| compound | system | functional | remark | dipolar hyperfine constant T(¹⁸³W) (A∥ = A_iso + 2T) [MHz] |
|---|---|---|---|---|
| gallium mononitride | W_Ga defect, charge +2, spin 1/2, about Cs symmetry, nucleus: W with 4 N at 1.91 to 1.94 Å, part of the defect and with the most spin | PBEsol on HSE06 geometries | transition-metal guests' couplings missed their lab check; the orbital term is left out, and may be large; the isotropic part lacks core polarization | 27.9 |